Simulation summary

gaseous tris(methylcyclopentadienyl)yttrium (Y(MeCp)3), C atom (bonded to H, 2 C and Y; C-C 1.41 to 1.42 Å, C-Y 2.65 Å; one of 6 alike), single molecule in vacuum
functional: r²SCAN+rVV10
bond length C-H: 1.08 Å

the aqueous cleavage of the Si-Cl bond of SiH(SiH3)2-Cl (a cluster model of silicon after a halogen's etch) by HF2⁻, 3 further explicit waters, etchant at 1 mol/L, associative path
functional: DLPNO-CCSD(T)/CBS//B3LYP-D4 plus ωB97M-V/SMD solvation
remark: this method missed its lab check; rough, as its top isn't a saddle
Gibbs energy barrier at 25 °C (largest rise from the reactants or any minimum reached first): 34.7 kJ/mol
log10 of the Eyring rate per bond in s⁻¹ (25 °C, 1 mol/L of etchant): 6.7

B33 AlZr
functional: RPBE
remark: not checked against measurements
ballistic conductance per area (across the (111) plane): 0.695 ×10¹⁵ S/m²
ballistic conductance per area (mean over all planes): 0.570 ×10¹⁵ S/m²

low-density amorphous InGaZnO4 (4.75 g/cm³), In atom (neighbours O at 2.07, 2.15 and 2.23 Å; nearest metal Zn at 3.19 Å; 2.91 Å from the defect) with the most spin in its sphere at an O vacancy holding one H (charge 0; as H on metal; the missing O was bonded to 2 In, 1 Ga and 1 Zn; nearest metals Zn at 2.0 Å, Ga at 2.2 Å, In at 2.6 Å, In at 2.9 Å and Ga at 3.2 Å)
functional: HSE06 on r²SCAN geometries
remark: a learned potential made the glass; this form is never the stable one in HSE06
net s spin on the atom (in its PAW sphere): 0.252 electrons
net p spin on the atom (in its PAW sphere): 0.084 electrons
net d spin on the atom (in its PAW sphere): 0.004 electrons

the gas-phase dissociative ionization e⁻ + CoCl2(NHMe2) → CoCl2⁺ + HNMe2 + 2 e⁻
functional: PBE0-D3(BJ)//ωB97X-D3(BJ)
remark: not checked against measurements
thermochemical threshold energy at 0 K: 11.72 eV

second intermediate in the aqueous cleavage of the Si-N bond of SiF3-NHSiH3 (a cluster model of silicon nitride) by H3PO4 with H3O⁺, 3 further explicit waters, etchant at 1 mol/L, its parts already together, associative path; at this point: adduct
functional: ωB97M-V/SMD//B3LYP-D4
Si-N Wiberg bond order (bond to the leaving group): 0.47
intrinsic atomic orbital charge on the central Si: 2.02 e
intrinsic atomic orbital charge on the leaving N: -0.95 e
Si-O Wiberg bond order (new bond): 0.63

freestanding ZrO2 membrane with (001) faces and 6 cation layers, derived from the tetragonal P42/nmc polymorph, hkl in the 3.6 × 3.6 × 5.2 Å cell setting, 1 H2O/26 Å² adsorbed on each face
functional: r²SCAN+rVV10
remark: not checked against measurements; the film left that phase as it relaxed, and what it became depends on the search
change from the bulk in the spacing between cation layers 1 and 2 (counted from the surface, mean of both faces): 1.3 %
change from the bulk in the spacing between cation layers 2 and 3 (counted from the surface, mean of both faces): 1.5 %
change from the bulk in the spacing between cation layers 3 and 4 (counted from the surface, mean of both faces): 1.4 %

β-Si3N4(0001) slab with coverages of 6.0 nm⁻² for Si-H and 6.0 nm⁻² for NH, reaction Si-H* + SiMe3(NMe2) → Si-NMe2* + SiHMe3 (SiMe3(NMe2) = (dimethylamino)trimethylsilane), A = 1.50 nm² per cell
functional: HSE06-D3(BJ)//r²SCAN+rVV10
remark: not checked against measurements
reaction energy (from the separated reactants to the adsorbed products): -0.74 eV
reaction energy (from the separated reactants to the separated products): -0.23 eV
desorption energy of the gaseous product: 0.51 eV